Computed values

r2SCAN run on CuAl2 in I4/mcm, free-standing 1.12 nm thick (101) film, 18 atomic layers, both faces Al-terminated and cut 0.34 Å above the next Cu layer, with 4.3 F atoms/nm² adsorbed in an ordered layer on the top face, 300 K, current along [010] (remark: not checked against measurements; for the clean film: partly reconstructed from the ideal cut) finished: ballistic conductance relative to the clean film along the same crystal direction = 0.804